a-InGaZnO (In:Ga:Zn = 1:3:6), Ga atom (neighbours O at 1.84, 1.88 and 1.95 Å; H at 1.54 Å; nearest metal Zn at 2.86 Å; 1.54 Å from the defect) at an O vacancy holding one H (charge -1; as H on metal; the missing O was bonded to 2 Ga and 1 Zn; nearest metals Ga at 1.7 Å, Zn at 1.9 Å, Ga at 2.5 Å, Zn at 3.2 Å and Ga at 3.3 Å)
functional: r2SCAN
remark: such values missed their lab check; a learned potential made the glass; it may ionize in a larger cell; metals trap two of the electrons, and in HSE06 such forms are almost never as stable as charge +1
⁷¹Ga QCC (C_Q): -29.1 MHz
quadrupolar asymmetry parameter η_Q: 0.48